We ran GGA-PBEsol on Rh2PdZn3 [P4/mmm] and found that its volume is 13 Å³/atom.
We ran MACE-MPA-0 (machine-learned potential) on a HfRhCuZn(110) slab [F-43m] (8.7 Å film) and found that its surface energy is 1.3 J/m2.
When a Zr3PtNi2Zn3(10-10) slab [P-62m] (18.0 Å film) is calculated with r²SCAN, the mean distance to the nearest neighbour is 2.574 Å, the distance between the film's outermost nuclei is 16.50 Å and the shortest distance between two atoms is 2.479 Å.
When a RuRh2Ga3(101) slab [P4/mmm] (8.5 Å film) is calculated with GGA-PBEsol, the work function is 4.3 eV.
We ran r2SCAN+rVV10+SOC on NiAuSn6 [C2/m] (remark: doubtful) and found that its density of states within about 0.4 eV of the Fermi level is 0.447 states/eV per atom.
When a MnAu3(0001) slab [P63/mmc] (9.4 Å film) is calculated with GGA-PBEsol (remark: not the ground state; doubtful), the density of states within about 0.2 eV of the Fermi level is 0.575 states/eV per atom and the spin polarisation near the Fermi level is -24.67 %.
When Cs2TlTiCl6 [R-3] is calculated with r²SCAN (remark: doubtful), the calculated widest gap near the Fermi level is 1.967 eV and the calculated gap between filled and empty levels is 0.706 eV.
We ran AM05 on a CaPd4Ga2Al(10-10) slab [R-3m] (6.2 Å film) and found that its calculated band gap is 0.0 eV.
When Sc7TaAg4Zn4 [I4/mmm] (middle pair) is calculated with r²SCAN, the density of states within about 0.4 eV of the Fermi level is 0.771 states/eV per atom and the interaction energy of the pair (negative for attraction) is -0.234 eV.
We ran HSE on Al4P3N [Pm-3m] (remark: doubtful: it includes the strain energy of another functional's geometry) and found that its energy of mixing from AlN and AlP in the Fm-3m structure is 418.6 meV/atom.
We ran PET-OMAD-S (machine-learned potential) on LaGa2Si2 [P-3m1] and found that its lowest optical phonon at the zone centre (negative if imaginary) is 80.41 cm⁻¹.
When Ga8RhSe7 [C2/m] (close pair) is calculated with r²SCAN, the calculated gap between filled and empty levels is 0.000 eV.
We ran GGA-PBEsol on BaSrFe4Se8 [P4/m] (remark: not the ground state) and found that its calculated band gap is 0.0 eV.
When La2Zn2CdGa2 [C2/m] is calculated with HSE, the volume is 23 Å³/atom.
We ran MACE-MPA-0 (machine-learned potential) on the As_S defect in RbEuS2 [R-3m] (1 in 14) and found that its substitution energy is 2.2 eV.
We ran r2SCAN+D3(BJ)-ATM on the neutral V_Cs defect in Cs2ZnS2 [Ibam] (30-atom cell) and found that its net spin moment of the cell is 0.983 μB and its largest spin moment on one atom is 0.187 μB.
When the neutral Ni_Ti defect in TiNi2Al [P63/mmc] (32-atom cell) is calculated with mBEEF, the density of states within about 0.4 eV of the Fermi level is 0.659 states/eV per atom.
When V2Ni3 [Cmcm] is calculated with GGA-PBEsol, the density of states within about 0.2 eV of the Fermi level is 1.097 states/eV per atom, the spin polarisation near the Fermi level is -5.87 %, the shear modulus (Hill average) is 78.42 GPa, the Young's modulus (Hill average) is 210.1 GPa, the largest spin moment on one atom is 0.442 μB and the Poisson's ratio (Hill average) is 0.339.
When In3GaN4 [P-4m2] is calculated with r²SCAN, the lattice constant a is 3.434 Å and the lattice constant c is 9.806 Å.
When a Ca4PtAu(001) slab [C2/c] (10.9 Å film) is calculated with r²SCAN, the work function is 2.9 eV.
We ran AM05 on Ag substituting for Mg in BaCaMg [I4mm] (1 in 9) (remark: doubtful: it includes the strain energy of another functional's geometry) and found that its substitution energy is -0.2 eV.
We ran r²SCAN on the neutral Cu_i defect in Ga3Al4P6As [R3m] (56-atom cell, from the pure elements) and found that its formation energy is 2.1 eV.
We ran ωB97X on the Sn_Sb defect in RbKNaSb [F-43m] (1 in 8) and found that its net spin moment of the cell is 1 μB and its largest spin moment on one atom is 0.251 μB.
We ran HISS on a 2D form of Pb2CdO2I2 [C2/m] (2 layers) and found that its mean electron effective mass is 0.33 m_e.
When the (100) surface of InGaAl2P4 [I-42m] (11.1 Å film) is calculated with optB88-vdW, the electron affinity is 4.2 eV.
We ran GGA-PBEsol on a Sc2ZnGa(110) slab [Fm-3m] (4.7 Å film) (remark: doubtful) and found that its density of states within about 0.2 eV of the Fermi level is 1.177 states/eV per atom.
When the Be_Si defect in α-cristobalite SiO2 [P41212] (1 in 8) is calculated with GGA-PBEsol, the substitution energy is 6.3 eV.
We ran LDA on the neutral Cu_i defect in K4PbF6 [R-3c] (44-atom cell) and found that its net spin moment of the cell is 1 μB and its largest spin moment on one atom is 0.422 μB.
When Ca4TeSF4 [Cmmm] is calculated with HSE, the formation energy is -3.2 eV/atom.
When Ti2Ru3RhAl2 [Pmm2] is calculated with rVV10, the density of states within about 0.4 eV of the Fermi level is 0.372 states/eV per atom.
We ran PBEsol+DMFT on La3Fe5O12 [Ia-3d] and found that its largest lasting moment of a d shell in the paramagnet is 4.731 μB and its largest instantaneous moment of a d shell is 4.756 μB.
We ran r2SCAN+SOC on a Mg3La3Pd2In(10-10) slab [P-62m] (13.0 Å film) and found that its work function is 2.8 eV.